DFT results

Q: What does r2SCAN give for RuRh3Be16Al4 (P-43m, #215)?
A: The volume is 9 A^3/atom.

Task: estimate the r²SCAN+rVV10 result for ordered Na0.5Li0.5SnBr1.5Cl1.5 (R3, #146).
Answer: bulk modulus B_0 14 GPa

Q: What does Boltzmann equation in r²SCAN, with Nd's mass set to 45 give for NdBiTeO6 (P212121) (temperature: 300, mass of: Nd, mass: 45.0)?
A: The orientation-averaged phonon thermal conductivity at room temperature from the Boltzmann transport equation using r²SCAN and a modified mass for one element is 1.85 W m⁻¹ K⁻¹, the largest principal value of the r2SCAN BTE lattice thermal conductivity tensor at room temperature with the mass of one element artificially altered is 1.88 W m⁻¹ K⁻¹, the lattice thermal conductivity along the least conductive direction at room temperature (BTE, r2SCAN, one element's atomic mass modified) is 1.79 W m⁻¹ K⁻¹, the κ_lat anisotropy ratio (max/min) at room temperature from the r2SCAN phonon BTE with mass substitution on a single element is 1.05, the isotopically pure average lattice thermal conductivity at room temperature (r2SCAN, BTE, one element's mass changed) is 1.86 W m⁻¹ K⁻¹ and the average phonon linewidth-to-frequency ratio at room temperature from the r2SCAN Boltzmann transport equation with the mass of one element modified is 2.57 %.

Q: What does r²SCAN+rVV10 give for CuPdSe2Cl (Pnma, #62)?
A: The net magnetization is 0.0 μ_B/atom.

Q: What does r²SCAN+rVV10, from the Fermi surface give for NaSc2ZrO2N2 (R-3m, #166)?
A: The ⟨ω_p⟩ is 3.67 eV.

Task: estimate the r²SCAN+D4 result for Mo3P2Te2 (R3m, #160).
Answer: density 7.59 g cm⁻³, energy relative to competing phases 53 meV per atom and Fermi-level density of states 0.38 per eV per atom

Task: estimate the Boltzmann equation in PET-MAD, on a structure that the potential relaxed and DFT didn't result for HfGeO4 (hafnium germanate) (Cmmm, #65) (temperature: 300, grain: 20).
Answer: κ_l,avg (grain size 20 nm, 300 K, MLIP-BTE) 7.87 W m⁻¹ K⁻¹

Task: estimate the B3LYP result for NaLiMgAlBTe5 (C2221, #20).
Answer: theoretical bandgap 3.3 eV

Q: What does isotropic Eliashberg theory in r²SCAN give for RaAg (Cmcm)?
A: The r2SCAN superconducting transition temperature from isotropic Eliashberg theory is 0.0 K.

Q: What does HSE06+D3 give for CrH2 (chromium dihydride) (R-3m, #166)?
A: The volume is 7 A^3/atom.

Q: What does HSE06 give for SnMo2O8 (C2, #5)?
A: The theoretical minimum direct energy gap is 3.50 eV.

Task: estimate the Boltzmann equation in r²SCAN+U result for CuO (C2/c) (temperature: 100) (remark: without scattering by spins).
Answer: orientation-averaged phonon thermal conductivity at T = 100 K from r²SCAN+U Boltzmann transport calculations 257.86 W m⁻¹ K⁻¹, smallest principal value of the lattice thermal conductivity tensor at 100 K from the Boltzmann transport equation with r²SCAN+U 160.54 W m⁻¹ K⁻¹ and ratio of κ_ph along the most conductive direction to that along the least conductive (100 K, Boltzmann equation, r²SCAN+U) 2.20